Simulation summary

At the r²SCAN level, Cu7S4 (Pnma) shows a total magnetic moment per atom of 0.00 μB/atom.
According to r²SCAN, SrIr2B2 (Fddd) has a B_0 of 178 GPa.
At the r²SCAN level, ScTiN2 (R-3m) shows an E_f of -2.07 eV per atom.
According to r²SCAN, a (110) slab of Sr2Al2O5 (Ima2) has a specific surface energy of 1.28 J m⁻².